At the BLYP level, InGa3Al2As6 (space group P3m1) shows a cell volume per atom of 26.0 Å3/atom.

At the r²SCAN level, Al₂ZnZr₃ (space group P4/mmm) shows a cell volume per atom of 18.9 Å3/atom.

According to r²SCAN, AuNa₃C₄N₄ (space group R3c) has a cell volume per atom of 16.2 Å3/atom.

At the AM05 level, Al₄InSbAs₄ (space group Imm2) (under biaxial strain of +0.5% in the (001) plane) shows a cell volume per atom of 25.4 Å3/atom.